HSE06 on r2SCAN geometries gives an O atom (bonded to 2 Ga and 1 Zn at 1.81 to 1.96 Å) in amorphous Ga-Zn-O with Ga:Zn = 5:1 (defect-free, quenched sample 5) (remark: such values missed their lab check; a learned potential made the glass) a ¹⁷O C_Q of 4.96 MHz.

LAK on r2SCAN geometries gives an O atom (bonded to 1 Ga and 2 Zn; 3.13 Å from the defect) at an O vacancy (charge 0; the missing O was bonded to 2 Ga and 1 Zn; nearest metals Ga at 1.5 Å, Ga at 1.6 Å, Zn at 1.6 Å, Zn at 3.7 Å and Ga at 3.8 Å) in amorphous Ga-Zn-O with Ga:Zn = 2:1 (remark: such values missed their lab check; a learned potential made the glass; the sign means little, as η is near 1) a ¹⁷O C_Q of -4.96 MHz.

HSE06 on r2SCAN geometries gives an O atom (bonded to 3 In and 1 Ga; to 2 In and 1 Ga without the defect; 2.49 Å from the defect) at interstitial H (charge -1; as H on metal; nearest metals Ga at 1.7 Å, In at 2.1 Å, Ga at 2.5 Å, Ga at 3.1 Å and Ga at 3.4 Å) in amorphous In-Ga oxide (In:Ga = 1:2) (remark: such values missed their lab check; a learned potential made the glass; usually not the lowest form at this charge) a ¹⁷O C_Q of 0.73 MHz.

LAK on r2SCAN geometries predicts that an O atom (bonded to 3 In and 1 Ga; 3.06 Å from the defect) at an O vacancy (charge 0; the missing O was bonded to 2 In and 1 Ga; nearest metals In at 1.7 Å, In at 1.9 Å, Ga at 2.6 Å, Ga at 3.1 Å and Ga at 3.4 Å) in amorphous In-Ga-Zn oxide (In:Ga:Zn = 3:2:1) (remark: such values missed their lab check; a learned potential made the glass) has a ¹⁷O C_Q of 3.52 MHz.

HSE06 on r2SCAN geometries gives an O atom (bonded to 1 In and 2 Ga at 1.84 to 2.23 Å) in a-In–Ga–Zn–O with cation ratio In:Ga:Zn = 2:3:1 (defect-free, quenched sample 5) (remark: such values missed their lab check; a learned potential made the glass) a ¹⁷O C_Q of 6.17 MHz.

r2SCAN predicts that an O atom (bonded to 3 Ga; 3.99 Å from the defect) at an O vacancy holding two H (charge 0; as two H on metals; the missing O was bonded to 1 In and 2 Ga; nearest metals Ga at 2.0 Å, In at 2.0 Å, Ga at 2.4 Å, Ga at 3.0 Å and Ga at 3.2 Å) in amorphous In-Ga oxide (In:Ga = 1:5) (remark: such values missed their lab check; a learned potential made the glass) has a ¹⁷O C_Q of 6.00 MHz and an asymmetry parameter η of the electric field gradient tensor of 0.06.

HSE06 on r2SCAN geometries gives an O atom (bonded to 2 Ga and 2 Zn; 2.29 Å from the defect) at an O vacancy (charge +2; the missing O was bonded to 2 Ga and 2 Zn; nearest metals Ga at 2.1 Å, Zn at 2.2 Å, Zn at 2.4 Å, Ga at 2.4 Å and Zn at 3.2 Å) in a-In–Ga–Zn–O with cation ratio In:Ga:Zn = 2:1:3 (remark: such values missed their lab check; a learned potential made the glass) a ¹⁷O C_Q of -3.43 MHz.

r2SCAN predicts that an O atom (bonded to 4 In at 2.15 to 2.32 Å) in amorphous In-Ga-O with In:Ga = 2:1 (defect-free, quenched sample 8) (remark: such values missed their lab check; a learned potential made the glass) has a ¹⁷O C_Q of -2.91 MHz and an asymmetry parameter η of the electric field gradient tensor of 0.37.

r2SCAN predicts that an O atom (bonded to 2 In, 1 Ga and 1 Zn; 3.88 Å from the defect) at an O vacancy with one H 2.2 Å away (charge -1; as H on metal; the missing O was bonded to 1 In, 1 Ga and 1 Zn; the metals nearest to the vacant site are In at 1.6 Å, Ga at 1.7 Å, Zn at 2.5 Å, Zn at 2.7 Å and Ga at 3.7 Å) in amorphous InGaZnO4 (a-InGaZnO4) (remark: such values missed their lab check; a learned potential made the glass; metals trap two of the electrons, and in HSE06 such forms are almost never as stable as charge +1) has a ¹⁷O C_Q of -3.41 MHz and an asymmetry parameter η of the electric field gradient tensor of 0.61.

r2SCAN predicts that an O atom (bonded to 3 In and 1 Zn; 2.95 Å from the defect) at an O vacancy holding two H (charge 0; as two H on metals; the missing O was bonded to 2 In and 1 Zn; nearest metals Zn at 2.0 Å, In at 2.2 Å, In at 2.5 Å, Zn at 2.7 Å and In at 3.5 Å) in amorphous In-Zn-O with In:Zn = 5:1 (remark: such values missed their lab check; a learned potential made the glass; includes a lasting rearrangement of the glass) has a ¹⁷O C_Q of -3.16 MHz and an asymmetry parameter η of the electric field gradient tensor of 0.53.

r2SCAN predicts that an O atom (bonded to 1 In and 3 Zn; 3.22 Å from the defect) at an O vacancy (charge 0; the missing O was bonded to 2 In and 2 Zn; nearest metals Zn at 1.7 Å, In at 2.1 Å, In at 2.1 Å, Zn at 2.7 Å and Zn at 3.3 Å) in amorphous In-Zn oxide (In:Zn = 1:2) (remark: such values missed their lab check; a learned potential made the glass; it may ionize in a larger cell) has a ¹⁷O C_Q of 2.21 MHz and an asymmetry parameter η of the electric field gradient tensor of 0.45.

HSE06 on r2SCAN geometries gives an O atom (neighbours In at 2.09 Å (which has 5 O), In at 2.16 Å (5 O), In at 2.23 Å (5 O), In at 2.25 Å (6 O); 2.48 Å from the defect) at an O vacancy holding one H (charge +1; as H on metal; the missing O was bonded to 3 In and 1 Zn; nearest metals Zn at 2.0 Å, In at 2.1 Å, In at 2.2 Å, In at 2.8 Å and In at 3.5 Å) in amorphous In-Zn oxide (In:Zn = 2:1) (remark: such values missed their lab check; a learned potential made the glass) a ¹⁷O C_Q of -2.08 MHz and an asymmetry parameter η of the electric field gradient tensor of 0.43.